Task: estimate the HSE06 result for orthorhombic MoRu2Co intermetallic (space group Pmm2).
Answer: volume 13 Å³ per atom

Task: estimate the LDA result for tetragonal neptunium cobalt germanide NpCo2Ge2 (space group I4/mmm).
Answer: volume 15 Å³ per atom

Task: estimate the GGA-PBEsol result for RuCuAl3 (space group I4mm) (+6.75% shear strain between [110] and [001]).
Answer: density of states within about 0.2 eV of the Fermi level 0.284 states/eV per atom, energy relative to the unstrained cell 20.68 meV/atom and shear stress 7.373 GPa

Q: What does PET-OMat-S (machine-learned potential) give for Zr2PtNi3Si4 (space group P-4m2)?
A: The energy of formation is -0.8 eV per atom.

Task: estimate the LDA result for tetragonal magnesium silver zirconium selenide MgAg2ZrSe4 (space group I-4) ((001) in-plane biaxial strain of +3.6%, no out-of-plane cell relaxation).
Answer: hole mass (harmonic mean over directions) 1.111 m_e

Q: What does MS-B86bl give for orthorhombic Fe2PtPd3Ni2 intermetallic (space group Pmmm)?
A: The density of states within about 0.2 eV of the Fermi level is 0.709 states/eV per atom, the spin polarisation near the Fermi level is -55.19 % and the largest spin moment on one atom is 3.341 μB.

Q: What does rev-vdW-DF2 give for orthorhombic HfTaW6S12Se4 (space group Imm2)?
A: The density of states within about 0.4 eV of the Fermi level is 0.189 states/eV per atom.

Task: estimate the r²SCAN result for monoclinic Pb5ZnS2Te4 (space group Cm).
Answer: density 6.891 g/cm³, mean distance to the nearest neighbour 2.782 Å, lattice constant a 19.18 Å, lattice constant b 4.391 Å, lattice constant c 10.59 Å and β of the conventional cell 115.0 °

Task: estimate the GGA-PBEsol result for RbTiBr3 (space group P63/mmc).
Answer: net moment 0.3 μB per atom

Task: estimate the MACE-MPA-0 (machine-learned potential) result for tetragonal Hf9Co11 intermetallic (space group I4/m).
Answer: lowest optical phonon at the zone centre (negative if imaginary) -42.44 cm⁻¹

Q: What does HSE06 give for tetragonal TiNb4 intermetallic (space group I4/m) (in the TiMo4 lattice)?
A: The density of states within about 0.2 eV of the Fermi level is 1.105 states/eV per atom.

Q: What does GGA-PBEsol give for cubic bismuth thallium fluoride BiTlF6 (space group Fm-3m) (+1.2% uniaxial strain parallel to [001]) (remark: doubtful)?
A: The hole mass (harmonic mean over directions) is 0.726 m_e.

Q: What does HSE06+D3(BJ) give for trigonal V3S2Se4 (space group P3m1) (in the Mo3S2Se4 lattice) (remark: doubtful)?
A: The spin polarisation near the Fermi level is 93.81 %.

Q: What does PET-OMAD-S (machine-learned potential) give for Ag2PbSnO4 (space group P-6m2) (at 3 GPa)?
A: The volume is 16 Å³ per atom.

Q: What does PBEsol+U give for cubic potassium manganese chloride ((111) plane strained biaxially by -2%)?
A: The net moment is 0.0 μB per atom.

Q: What does GGA-PBEsol give for trigonal In4NP2Sb (space group P3m1)?
A: The energy of formation is 0.1 eV per atom.